Calculated properties

| compound | space group | system | method | remark | result |
|---|---|---|---|---|---|
| melt-quenched amorphous InGaZnO4 (quench rate 270 K/ps) | - | Zn atom (bonded to 4 O; 3.20 Å from the defect) at an O vacancy holding one H (charge +1; as H on metal; the missing O was bonded to 1 In and 2 Ga; nearest metals Ga at 1.8 Å, Ga at 2.0 Å, In at 2.5 Å, In at 3.2 Å and Zn at 3.2 Å) | r²SCAN | such values missed their lab check; a learned potential made the glass; includes a lasting rearrangement of the glass | ⁶⁷Zn quadrupole coupling C_Q (eQV_zz/h) -23.8 MHz; asymmetry η_Q of the quadrupole coupling tensor 0.60 |
| the fcc Rh(111) / 7 atomic planes of Ti-terminated rock-salt TiN(111) / fcc Rh(111) junction | - | listed from the bottom up, matched at 9:7:9 surface cells, strained by up to 1.2%, each crystal's close-packed rows turned from the last one's by 19° then 19°, the two leads twinned | r²SCAN + Landauer transport | this method missed its lab check on sharp joins of pure metals; an idealized interface | area-specific resistance 1.59 fΩ m²; average electron reflection coefficient 77.8 %; specific Landauer conductance (per unit area) 0.4878 ×10¹⁵ S/m² |
| gaseous Zr(NMe2)3(OH) | - | - | PBE0-D3(BJ) | - | molecular dipole moment 0.52 D; HOMO level -5.89 eV; calculated HOMO–LUMO gap 5.56 eV; zero-point vibrational energy 670.1 kJ mol⁻¹; S°(298 K) 588 J/(mol K); harmonic IR peak position of the most intense band 2964 cm-1 |
| β-Si3N4(0001) with 6.0 NH2 and 6.0 NH per nm² | - | F atom (in C2F3O2, which has no bond to the surface; bonded to C; one of 3 alike) of reacted CF3COOH (split into C2F3O2 (with no bond to the surface) and H (on N)), coverage 0.67 per nm² | HSE06 ΔSCF on r²SCAN+rVV10 geometries | not checked against measurements; other products may be lower | F 1s CLS vs. C-bonded F in gas-phase CF3COOH -2.54 eV |
| Ag | Fm-3m | Rh on Ag's site at the coherent twin boundary on (111) | r²SCAN | this method missed its lab check | Δγ per 1% of sites (dilute random solution estimate) 1.2 mJ/m² |
| (010)-oriented 180° domain boundary in polar orthorhombic ZrO2, space group Pca2_1 | - | 0% a-axis and -1.5% b-axis strain transverse to the polar axis, tetragonal pattern maintained, polar layers half a cell out of registry | r²SCAN+rVV10 | not checked against measurements | calculated band gap (of a single domain, on the supercell's k-mesh) 4.38 eV; calculated band gap (with the walls, on the supercell's k-mesh) 4.34 eV; upward shift of the valence band top from its single-domain position 0.06 eV; conduction band minimum relative to that of a single domain 0.02 eV |
| non-crystalline SiO2 with 4.1 surface OH groups per square nanometer | - | reaction O-H* + Ru(dmbd)(CO)3 → O-Ru(CO)3(dmbd·H)* (Ru(dmbd)(CO)3 = tricarbonyl(2,3-dimethylbutadiene)ruthenium) at a full inhibitor layer of butylphosphonic acid (bound by BuPO3H2 + OH* → PC4H10O3* + H2O; 3.4 per nm²), 10 Pa gas pressure, 1.45 nm² cell | transition-state theory on HSE06-D3(BJ)//r²SCAN+rVV10 | not checked against measurements; from a constrained structure, not a true saddle; one patch of a glass that a learned potential made; the slab has a lower form; with estimated vibrations | log10 of the first-order rate constant for reaction of the adsorbed species, in s⁻¹, at 250 °C -38.2 |
| gaseous Sc(OMe)3 | - | name: trimethoxoscandium | ωB97M-V//ωB97X-D3(BJ) | not checked against measurements | vertical IP 9.48 eV; IP_ad 8.90 eV; adiabatic electron affinity 0.19 eV; first VDE of the corresponding monoanion 0.40 eV |
| dipolar dissociation (DD) channel e⁻ + MoF2Cl2 → F⁻ + [MoFCl2]⁺ + e⁻ (gas phase) | - | - | B2GP-PLYP-D3(BJ)//ωB97X-D3(BJ) | not checked against measurements | thermodynamic threshold (T = 0 K) 10.27 eV |
| freestanding rutile-type TiO2 (P42/mnm) nanosheet with (100) faces and a thickness of 6 cation layers | - | zero adsorbate coverage | r²SCAN+rVV10 | not checked against measurements | layer-resolved ECoN averaged over both slab faces, cation layer 1 from the surface 4.5; layer-resolved ECoN averaged over both slab faces, cation layer 2 from the surface 5.7; layer-resolved ECoN averaged over both slab faces, cation layer 3 from the surface 5.8 |
| bare (111) face of copper | - | reaction Hf(OtBu)4 → Hf(OtBu)3* + OtBu* (Hf(OtBu)4 = tetrakis(tert-butoxo)hafnium) at a full inhibitor layer of 3-hexyne (bound by hexyne → C6H9* + ½ H2; 2.7 per nm²), less one molecule per cell,, 1.48 nm² of surface per supercell | rev-vdW-DF2//r²SCAN+rVV10 | not checked against measurements; the inhibitors move aside, over an unknown barrier | E_TS − E(separated reactants) 1.47 eV; E_TS − E_IS, with the adsorbed state as initial state (IS) 2.34 eV; ΔE_TS = E_TS(with inhibitor) − E_TS(without inhibitor), best site on each surface 1.82 eV; E(adsorbed products) − E(separated reactants) 0.41 eV |
| amorphous InGaZnO_x (In/Ga/Zn molar ratio 1/3/6) | - | O atom (bonded to 2 Ga and 1 Zn; 2.88 Å from the defect) at an O vacancy (charge +2; the missing O was bonded to 1 Ga and 3 Zn; nearest metals Zn at 2.2 Å, Ga at 2.5 Å, Zn at 2.6 Å, Zn at 2.7 Å and Zn at 3.4 Å) | r²SCAN | not checked against measurements; a learned potential made the glass; without the cell's charged background, about 0.2 eV higher per unit of positive charge; with the core hole its sign may differ | initial-state contribution to the O 1s binding energy shift from the average over O atoms in the defect-free film 0.40 eV; O 1s binding energy shift in the initial-state approximation, relative to the same atom without the defect 0.11 eV |
| CHCHCHCCH adsorbed on Si-terminated IrSi(011) (axes b < a < c) | - | - | optB88-vdW//rev-vdW-DF2 | the same calculation in rev-vdW-DF2 missed its lab check | formation energy w.r.t. CH4(g) + H2(g) 5.79 eV |
| dissociation of C10H15N2O8⁻ into H⁺ and C10H14N2O8²⁻ in water | - | ligand, in any protonation state: ethylenediaminetetraacetate | LC-ωPBE-D3(BJ)/SMD//B3LYP-D4 with no outer waters and a literature proton hydration energy | the same calculation in ωB97M-V/SMD missed its lab check; the method's mean absolute error on like measurements is 3.8 log units | pK_a at 25 °C 5.3 |
| AlMe2Cl adsorbed on amorphous Al2O3 with 7.2 OH per nm² | - | molecular adsorption, coverage 0.90 nm⁻² | r²SCAN+rVV10 | not checked against measurements; one small patch, and a learned potential made the glass; the surface is metastable, as it has a lower form; a bond of the surface opens | adsorption energy relative to ½ [AlMe2Cl]2 -1.53 eV |
| 4H-SiC(0001), with one H on each top Si atom, after replacing 1.0 H per nm² by F | - | 0.98 nm² cell | r²SCAN+rVV10 | on the hexagonally stacked one of this polytype's two terraces | mean Bader charge per added fluorine atom bonded to 1 Si -0.88 e; d(F-Si), mean for added F bonded to 1 Si 1.604 Å |
| perovskite phase of SrHfO3 | - | +2% biaxial strain in the (110) film plane, Pnma symmetry, pseudocubic axes a ≤ b, one domain, cell shape and volume fixed, 0 K | r²SCAN+rVV10 with PBEsol's Born charges and ε∞ | not checked against measurements | lowest principal static dielectric constant 26.6; intermediate principal static dielectric constant 31.1; max. principal static k-value 37.8 |
| Ir Σ5 (001) twist GB (fcc) with N | - | solute coverage of one atom per 0.74 nm² | r²SCAN | only its sign was checked against measurements | Rice-Wang strengthening energy per solute atom (positive = strengthening, negative = embrittling), solute in its most stable site on either fracture surface -2.17 eV; change in work of separation per unit area (solute at its most stable site on either fracture surface) -0.47 J m-2 |
| the aqueous cleavage of the Si-Ge bond of SiH3-GeH3 (a cluster model of SiGe) by F⁻ | - | 3 further explicit waters, etchant at 1 mol/L, associative path | PBE0-D3(BJ)/SMD//B3LYP-D4 | this method missed its lab check | ΔG of the reactant complex vs. separated reactants (25 °C) 35.5 kJ mol⁻¹; Gibbs energy of activation Δ‡G for TS1 measured from the isolated reactants (formation of the Si-F bond, 25 °C) 56.6 kJ mol⁻¹; Gibbs energy change from the separated reactants to the first intermediate (adduct) at 25 °C 47.4 kJ mol⁻¹; Gibbs energy of the 2nd intermediate with respect to the infinitely separated reactants at 25 °C (bond ruptured, new group attached to the centre) 68.4 kJ mol⁻¹; free energy of the third intermediate, with the bond cleaved and a new group attached to the centre, with respect to the isolated reactants at 25 °C 66.4 kJ mol⁻¹; TS4 Gibbs energy ΔG referenced to the separate reactants at 25 °C (transfer of hydrogen) 76.6 kJ mol⁻¹ |
| a-In2O3 | - | O atom (bonded to 4 In; 2.96 Å from the defect) at interstitial H (charge -1; as H on metal; nearest metals In at 1.7 Å, In at 2.0 Å, In at 3.0 Å, In at 3.1 Å and In at 3.1 Å) | HSE06 on r²SCAN geometries | such values missed their lab check; a learned potential made the glass; usually not the lowest form at this charge; includes a lasting rearrangement of the glass | oxygen-17 quadrupolar coupling C_Q -2.15 MHz |
| gas-phase dissociation tBu-dad → (CH3)2CNCHCHNC(CH3)3 + CH3 | - | parent molecule: 1,4-di-tert-butyl-1,4-diazabutadiene | PBE0-D3(BJ)//ωB97X-D3(BJ) | not checked against measurements | dissociation energy at 0 K 2.62 eV |
| SiCl2 on the bare RuAl(110) surface | - | molecular adsorption, coverage 1.00 nm⁻² | r²SCAN+rVV10 | at best metastable, as a reacted form is lower in r2SCAN+rVV10 | shortest bond length between an Si atom of the adsorbate and an Ru atom of the surface 2.35 Å; largest Δd(Si-Cl) on adsorption 0.022 Å |
| reaction Rh(C2H4)2Cp(g) + 5/4 (CH3)3CNH2(g) → Rh(s) + 51/8 C2H4(g) + 5/4 HCN(g) | - | - | ωB97M(2) with measured sublimation enthalpies | the same calculation in ωB97M-V missed its lab check | 298 K reaction enthalpy 4.93 eV |
| isolated system of one neutral cobalt atom and one neutral cesium atom | - | lowest-energy state found, classical scattering from the repulsive branch, Cs incident on Co at rest, as a function of laboratory energy | scalar-relativistic r²SCAN | not checked against measurements | −(1/N)(dE/dx)_n at E = 326 eV 587 eV Å²; −(1/N)(dE/dx)_n at E = 977 eV 1140 eV Å²; −(1/N)(dE/dx)_n at E = 3255 eV 2130 eV Å²; −(1/N)(dE/dx)_n at E = 9766 eV 3390 eV Å² |
| H2O* + O* → 2 OH* on the Mo(111) surface | - | - | rev-vdW-DF2 | - | O–H distance in the transition state, breaking bond 1.13 Å; r(H···O) of the newly forming bond in the transition structure 1.32 Å; magnitude of the TS imaginary frequency with the slab atoms held fixed 314 cm-1; net charge on the adsorbate at the saddle point (Bader partitioning) -1.12 e |
| initially clean NiSi(010) (Pnma setting, b the shortest axis) after adsorption of 0.9 Cl/nm² | - | periodic surface cell, 1.13 nm² in area | r²SCAN+rVV10 | the starting surface has a lower form | mean Bader charge per added chlorine atom bonded to 1 Si -0.78 e; d(Cl-Si), mean for added Cl bonded to 1 Si 2.090 Å |
| amorphous HfO2 with 6.7 OH per nm² | - | reaction O-[C4H12NSi]* + Hf(OtBu)4 → O-Hf(OtBu)3* + [C4H12NSi]OtBu (Hf(OtBu)4 = tetrakis(tert-butoxo)hafnium) at a full inhibitor layer of bis(dimethylamino)dimethylsilane (bound by SiMe2(NMe2)2 + H* → SiC4H12N* + C2H7N; 1.7 per nm²), 1.19 nm² cell | r²SCAN+rVV10 | not checked against measurements; one patch of a glass that a learned potential made; the separated products may be too high | reaction energy including product desorption, relative to the separated reactants -0.42 eV |
| rutile TiO2 with 2 Al_Ti and 1 V_O per 8-f.u. cell | - | min-energy config. found, (110) film, 50% of full strain to RuO2 lattice, SG Cm, ideal rutile axes, a ≤ b | r²SCAN+rVV10 | not checked against measurements | unit cell parameter a 4.498 Å; length of lattice vector b 4.498 Å; c-axis lattice constant 3.030 Å; formula-unit volume 30.63 Å3; maximum deviation of the cell angles from 90° 1.6 ° |
| bare TiN(100) | - | reaction Ru(chd)(CO)3 → C9H7O3Ru* + H* (by C-H scission, on the surface's metal atoms; Ru(chd)(CO)3 = tricarbonyl(1,3-cyclohexadiene)ruthenium) at a full inhibitor layer of acetylacetone (enol) (bound by Hacac → C5H7O2* + ½ H2; 3.4 per nm²), 1.78 nm² cell, gas at 10 Pa | transition-state theory on rev-vdW-DF2//r²SCAN+rVV10 | not checked against measurements; from a constrained structure, not a true saddle; its electronic state is in doubt; with estimated vibrations | log10 of the first-order rate constant for reaction of the adsorbed species, in s⁻¹, at 250 °C -36.6 |
| reaction AlH(CH3)2Br(a) → Al(CH3)2Br(a) + H(a) on Al-terminated γ-TiAl(110) | - | - | RPBE//rev-vdW-DF2 | a bond is so stretched that an adsorbate may be little more than its pieces; the saddle has no imaginary mode on a rigid slab | E_a from the adsorbed reactant 0.00 eV |
| the reaction SiH3SiH2SiH2* → SiH2SiH2* + SiH3* on Si-terminated TiSi(210) (axes b < c < a) | - | - | optB88-vdW//rev-vdW-DF2 | the same calculation in rev-vdW-DF2 missed its lab check; an adsorbate has partly split | E_a from the adsorbed reactant 0.53 eV |
| vapor-phase elimination of atomic H from TaHF4 to give TaF4 | - | - | B2GP-PLYP-D3(BJ)//ωB97X-D3(BJ) | not checked against measurements | dissociation energy at 0 K 2.87 eV |